Within RPBE on r2SCAN geometries, amorphous Ti42Si8N50 with one Ti atom replaced by Sb (mean over sites) (remark: not checked against measurements; a learned potential made the glass; some hops differ from the host atom's; sites were chosen for an easy hop of the host's atom) is found to have an energy gained on bringing a Ti vacancy from far away to a neighbouring site of 0.21 eV.